PET-OMat-S (machine-learned potential) run on InBN₂ [P4̄m2, #115], ε_biax = -3% in the (001) plane finished: energy relative to the unstrained cell = 19.64 meV/atom, mean in-plane stress, positive in tension = -10.59 GPa
MACE-MPA-0+D3(BJ) (machine-learned potential) run on berndtite (tin disulfide) [P3̄m1, #164], ε_biax = +0.8% in the (0001) plane finished: energy relative to the unstrained cell = 1.588 meV/atom, mean in-plane stress, positive in tension = 1.393 GPa
DFT-PBEsol run on tetragonal barium peroxide, ε_biax = +2.4% in the (001) plane finished: energy relative to the unstrained cell = 9.162 meV/atom, mean in-plane stress, positive in tension = 3.856 GPa
MACE-MPA-0 (machine-learned potential) run on fluorite-type PtSn2 [Fm-3m], +3% uniaxial strain along [111] finished: energy relative to the unstrained cell = 3.676 meV/atom, uniaxial stress, positive in tension = 1.739 GPa
PET-MAD-S 1.6+D3(BJ) (machine-learned potential) run on antifluorite magnesium silicide, ε_biax = -2.4% in the (001) plane finished: energy relative to the unstrained cell = 11.52 meV/atom, mean in-plane stress, positive in tension = -3.833 GPa
PET-OMAD-S (machine-learned potential) run on zinc oxide [F4̄3m, #216], ε_biax = +3% in the (111) plane finished: energy relative to the unstrained cell = 15.31 meV/atom, mean in-plane stress, positive in tension = 6.882 GPa
DFT-PBE run on SrAlGeH [P3m1, #156], +2% biaxial strain parallel to (0001), zero out-of-plane strain finished: energy relative to the unstrained cell = 7.304 meV/atom, mean in-plane stress, positive in tension = 2.971 GPa
GFN1-xTB (tight binding) run on B₃N₂As [I4̄m2, #119], uniaxially strained by -3% along [100] finished: energy relative to the unstrained cell = 13.85 meV/atom, uniaxial stress, positive in tension = -18.43 GPa
MACE-MPA-0 (machine-learned potential) run on B3 aluminum phosphide, +2% biaxial strain parallel to (001), zero out-of-plane strain finished: energy relative to the unstrained cell = 10.50 meV/atom, mean in-plane stress, positive in tension = 3.931 GPa
PBE+D3(BJ) run on magnesium oxide [Fm3̄m, #225], sheared by +3.38% between the [001] and [110] axes finished: energy relative to the unstrained cell = 5.129 meV/atom, shear stress = 5.112 GPa
Vashishta (force field) run on zincblende indium phosphide, ε_biax = +2% in the (110) plane finished: energy relative to the unstrained cell = 7.711 meV/atom, mean in-plane stress, positive in tension = 2.409 GPa
DFT (LDA) run on GeSSe [P3m1], -1.5% uniaxial strain along [0001] finished: energy relative to the unstrained cell = 0.496 meV/atom, uniaxial stress, positive in tension = -0.526 GPa
SevenNet-l3i5 (machine-learned potential) run on zinc-blende AlAs [F-43m], -3% uniaxial strain along [110] finished: energy relative to the unstrained cell = 5.741 meV/atom, uniaxial stress, positive in tension = -2.592 GPa
GFN1-xTB (tight binding) run on 3C-silicon carbide, uniaxially strained by +1% along [001] finished: energy relative to the unstrained cell = 0.864 meV/atom, uniaxial stress, positive in tension = 2.465 GPa
PET-OMAD-S (machine-learned potential) run on wurtzite gallium nitride, uniaxially strained by -1% along [0001] finished: energy relative to the unstrained cell = 1.173 meV/atom, uniaxial stress, positive in tension = -3.357 GPa
PET-OMat-S+D3(BJ) (machine-learned potential) run on zincblende cadmium sulphide [F4̄3m, #216], uniaxially strained by +3.6% along [111] finished: energy relative to the unstrained cell = 6.909 meV/atom, uniaxial stress, positive in tension = 2.471 GPa
DFT-PBEsol run on SnGeO₄ [I4̄m2, #119], -4.5% biaxial strain parallel to (100), zero out-of-plane strain finished: energy relative to the unstrained cell = 68.27 meV/atom, mean in-plane stress, positive in tension = -21.78 GPa
PET-MAD-S 1.6 (machine-learned potential) run on hexagonal niobium diboride, under uniaxial strain of +2% in the [112̄0] direction, other dimensions fixed finished: energy relative to the unstrained cell = 4.677 meV/atom, uniaxial stress, positive in tension = 7.949 GPa
Tersoff (force field) run on bromellite (beryllium oxide), ε_biax = -1.5% in the (0001) plane finished: energy relative to the unstrained cell = 5.858 meV/atom, mean in-plane stress, positive in tension = -8.656 GPa
DFT-PBEsol run on cubic sodium selenoantimonate, ε_biax = +1.5% in the (001) plane finished: energy relative to the unstrained cell = 0.927 meV/atom, mean in-plane stress, positive in tension = 0.579 GPa
PET-OMAD-S (machine-learned potential) run on Mg2SiO4 [Fd-3m], +1.6% uniaxial strain along [001] finished: energy relative to the unstrained cell = 1.857 meV/atom, uniaxial stress, positive in tension = 3.874 GPa
SevenNet-l3i5 (machine-learned potential) run on Li [Fm-3m], +1.2% biaxial strain in the (110) plane finished: energy relative to the unstrained cell = 0.385 meV/atom, mean in-plane stress, positive in tension = 0.255 GPa
PET-MAD-S 1.6 (machine-learned potential) run on blue gold (AuIn₂), uniaxially strained by -2% along [110] finished: energy relative to the unstrained cell = 1.368 meV/atom, uniaxial stress, positive in tension = -0.875 GPa
Stillinger-Weber (force field) run on zincblende zinc sulphide [F4̄3m, #216], ε_biax = -1.5% in the (001) plane finished: energy relative to the unstrained cell = 2.754 meV/atom, mean in-plane stress, positive in tension = -1.602 GPa
PET-OMAD-S (machine-learned potential) run on A7 antimony, ε_biax = +2% in the (101̄0) plane finished: energy relative to the unstrained cell = 4.932 meV/atom, mean in-plane stress, positive in tension = 1.264 GPa
CHGNet 0.3.0 (machine-learned potential) run on body-centered cubic tantalum, ε_biax = +0.5% in the (001) plane finished: energy relative to the unstrained cell = 0.322 meV/atom, mean in-plane stress, positive in tension = 0.569 GPa
LAK run on potassium tetrabromoplatinate(II) [P4/mmm, #123], ε_biax = -2% in the (001) plane finished: energy relative to the unstrained cell = 3.565 meV/atom, mean in-plane stress, positive in tension = -0.839 GPa
PET-OMAD-S (machine-learned potential) run on Ti2AlN [P63/mmc], +2.4% biaxial strain in the (0001) plane finished: energy relative to the unstrained cell = 13.07 meV/atom, mean in-plane stress, positive in tension = 6.605 GPa
MACE-MPA-0 (machine-learned potential) run on zincblende beryllium selenide [F4̄3m, #216], uniaxially strained by -2.4% along [110] finished: energy relative to the unstrained cell = 4.165 meV/atom, uniaxial stress, positive in tension = -3.167 GPa
SCC-DFTB (tight binding) run on hexagonal diamond Si [P63/mmc], +3% biaxial strain in the (0001) plane, other dimensions held finished: energy relative to the unstrained cell = 26.56 meV/atom, mean in-plane stress, positive in tension = 6.569 GPa
PET-OMAD-S (machine-learned potential) run on cubic BaF2 [Fm-3m], +3% uniaxial strain along [110] finished: energy relative to the unstrained cell = 3.160 meV/atom, uniaxial stress, positive in tension = 1.723 GPa
MACE-MPA-0+D3(BJ) (machine-learned potential) run on cristobalite-type boron phosphate, ε_biax = +2% in the (100) plane finished: energy relative to the unstrained cell = 5.043 meV/atom, mean in-plane stress, positive in tension = 3.695 GPa